crystal & symmetry & functional & volume [Å³ per atom] \\
\hline
PtZr2S3Se3 & P3m1 & rVV10 & 23.3 \\
Ba1 Lu4 O8 Pb1 & #38 & MACE-MPA-0 (machine-learned potential) & 14.9 \\